Formula; System; Functional; Remark; Mean bond length ⟨r⟩ of the stretching bonds [angstrom]; Cartesian IFC between the bonded atoms in the bond direction [eV/Å²]; Participation of the named motion in the band [%]
Si(100)-(2×1):H with one H bonded to each Si of every dimer; "band of the Mo-Cl stretch of Cl bonded to Mo (mixed with the skeletal bend at Mo bonded to Cl, two O and Si; one mode per cell) at the reacting site after the step Si-H* + MoO2Cl2 → Si-MoO2Cl* + HCl, in-plane cell area of 1.2 nm²"; r²SCAN+rVV10; the product may have lower forms; 2.259; 16.0; 77